Calculations on H interstitial defect in a low-density amorphous InGaZnO<sub>4</sub> network (5.53 g cm⁻³) (168-atom cell, configuration 2) with DD-PBE0 (remark: a learned potential made the glass; not checked against measurements) yield a (+1/-1) CTL below the CBM (minimum-energy site for each charge, hydridic H only at -1) of -0.42 eV and an E<sub>CBM</sub> − ε(+1/-1), each charge state in its own ground-state site of -0.15 eV.